Simulation summary

Q: What does r2SCAN give for Pt2Te (platinum telluride) (P63/mmc)?
A: The compression modulus is 162 GPa.

Q: What does r2SCAN give for YNb3O9 (yttrium niobium oxide) (P21)?
A: The compression modulus is 140 GPa.

Q: What does r2SCAN give for Nb5AlSb2 (niobium aluminum antimonide) (I4/mcm)?
A: The compression modulus is 171 GPa.

Task: estimate the r2SCAN result for BaBe13 intermetallic (P-6).
Answer: compression modulus 68 GPa

Task: estimate the r2SCAN result for Ir2Si (iridium silicide) (Fm-3m).
Answer: compression modulus 277 GPa

Task: estimate the r2SCAN+rVV10 result for Ta18As5Se4 (P4/nmm).
Answer: compression modulus 98 GPa

Task: estimate the r2SCAN result for MgAl4Sb5 (magnesium aluminum antimonide) (I-4).
Answer: compression modulus 50 GPa

Task: estimate the r2SCAN result for K3Pd8Hg intermetallic (P3m1).
Answer: compression modulus 79 GPa

Q: What does r2SCAN give for Ti3Tc3Co intermetallic (Cmcm)?
A: The compression modulus is 210 GPa.

Task: estimate the r2SCAN result for Sc4NbC4Br (R-3m).
Answer: compression modulus 142 GPa

Q: What does r2SCAN+rVV10 give for Li4CdTe3 (lithium cadmium telluride) (C2221)?
A: The compression modulus is 29 GPa.

Task: estimate the r2SCAN result for Mo3N3H (P-3m1).
Answer: compression modulus 323 GPa